First-principles data

| Formula | Space group | System | Theory | Remark | Result | experiment |
|---|---|---|---|---|---|---|
| Pb2SnTiO6 | P4/mmm | - | DFT-PBE | doubtful | electron band mass 0.76 mₑ | - |
| TmCoZn₂As₃ | Pnma, no. 62 | - | DFT-PBE | - | a 11.89 Å; lattice parameter b 3.836 Å; c lattice constant 11.32 Å | - |
| ZrIr₂ | Fd3̄m, no. 227 | - | DFT-PBEsol | - | DOS near E_F (about ±0.2 eV) 0.933 states/eV per atom | - |
| PbHfNP | - | sheet, +3% biaxial strain in its plane | DFT-PBE | - | DOS near E_F (about ±0.2 eV) 0.158 states/eV per atom; E_strain 24.44 meV atom⁻¹; mean normal membrane stress (tension positive) 4.474 N/m | - |
| HfWC2 | R-3m | +2.4% biaxial strain in the (11-20) plane | DFT-r2SCAN | - | DOS near E_F (about ±0.2 eV) 0.268 states/eV per atom; mean Fermi velocity ⟨v_F⟩ 6.220 10⁵ m/s; avg. in-plane stress (+ = tension) 14.88 GPa | - |
| Ga₄Al₂Sb₂PN₃ | Pm, no. 6 | +2.4% uniaxial strain along [001] | DFT-PBEsol | - | a 6.931 Å; lattice parameter b 3.324 Å; c lattice constant 9.592 Å; volumetric mass density 4.890 g cm⁻³; mean nearest-neighbour distance 2.091 Å; shortest Sb–neighbor distance in the first coordination shell 2.554 Å | - |
| Ca₈MnSi₂O₁₄ | C2, no. 5 | - | PBE+U | - | net spin moment 0.1 μB per atom | - |
| HgBe₂SeTe₂ | I4̄m2, no. 119 | - | PET-OMAD-S (machine-learned potential) | - | V/N 24 Å³ per atom | - |
| LuInGa₂O₆ | P3̄m1, no. 164 | -3% biaxial strain in the (0001) plane, other dimensions held | DFT-PBEsol | - | mean nearest-neighbour distance 1.954 Å; shortest Lu–neighbor distance in the first coordination shell 2.151 Å; largest Lu–ligand distance in the first coordination shell 2.151 Å | - |
| KSrFe₄As₄ | C2/m, no. 12 | - | AM05 | - | V/N 18 Å³ per atom | - |
| In2GaPAs2 | Imm2 | - | MACE-MPA-0 (machine-learned potential) | - | modulus of rigidity (Hill average) 25.66 GPa; Hill Young's modulus E_H 67.19 GPa; Poisson's ratio from the Hill-averaged bulk and shear moduli 0.309; estimated Vickers hardness (empirical correlation) 3.875 GPa; aggregate compressional wave velocity V_P 4.315 km s⁻¹; speed of sound (shear waves, polycrystal) 2.268 km s⁻¹ | - |
| hexagonal La₂O₃ | - | +3% biaxial strain in the (0001) plane | DFT-r2SCAN | - | frequency of the lowest Γ-point optical mode (negative values denote imaginary frequencies) 101.7 1/cm; mean clamped-ion dielectric constant 4.494; polarization-averaged long-wavelength refractive index 2.120; double refraction (n_e − n_o) 0.001 | unstrained La2O3 (P-3m1): electronic permittivity = 4 (refractive index squared), refractive index = 2.03 (at 589 nm, only one index listed) |